- ScHOSe in P21/m: TASK (remark: doubtful) hole mass (harmonic mean over directions) 0.690 m_e
- MgY2Te4 in R-3m, No. 166, in the unit cell of MgBi2Te4: HSE06+D3 calculated smallest direct gap 2.630 eV
- VMnGa in I4mm, +0.75% uniaxial strain along [001]: r2SCAN density of states within about 0.2 eV of the Fermi level 0.959 states/eV per atom, mean Fermi velocity 2.386 10⁵ m/s, energy relative to the unstrained cell 0.403 meV/atom, uniaxial stress, positive in tension 1.417 GPa
- AgCuGa in P-6m2, No. 187: PBEsol bulk modulus 119 GPa
- Rb2ZrClI3Br2 in Cm, No. 8, uniaxial strain ∥ [001]: +2%: r2SCAN (remark: without LO-TO splitting) top optical phonon 296 cm⁻¹
- Ta2Mo in C2/m: r2SCAN volume 17.1 Å³ per atom
- Rh2CdHg3 in Cmmm: PBEsol (remark: without LO-TO splitting) top optical phonon 168 cm⁻¹
- Mo2BGe in P63/mmc, No. 194: r2SCAN lattice constant a 3.218 Å, lattice constant c 12.07 Å, density 8.445 g/cm³, mean distance to the nearest neighbour 2.301 Å
- La2RhSe in R-3m: SOGGA density of states within about 0.2 eV of the Fermi level 0.548 states/eV per atom, mean Fermi velocity 4.557 10⁵ m/s
- CaLa2PtO in P4/mmm, No. 123: optB88-vdW calculated band gap 0.00 eV
- GeTeH2 in Cm, No. 8: rev-vdW-DF2 volume 25.5 Å³ per atom
- CaBiAsO6 in P312, No. 149: r²SCAN+D3(BJ) lowest optical phonon at the zone centre (negative if imaginary) 104.1 cm⁻¹, mean electronic relative permittivity 3.955, long-wavelength refractive index (mean over directions) 1.989, birefringence (extraordinary less ordinary index) -0.315